DFT results

With r²SCAN, we obtain for the 12 O atoms (those within 4 Å of the defect) at an O vacancy (charge +2; the missing O was bonded to 2 In, 1 Ga and 1 Zn; nearest metals Zn at 2.5 Å, In at 2.5 Å, Ga at 2.7 Å, In at 2.8 Å and Zn at 3.1 Å) in InGaZnO$_4$ in the amorphous phase (remark: not checked against measurements; a learned potential made the glass; without the cell's charged background, about 0.2 eV higher per unit of positive charge) an average initial-state O 1s core-level binding energy shift relative to the same atoms in the defect-free structure of 0.06 eV.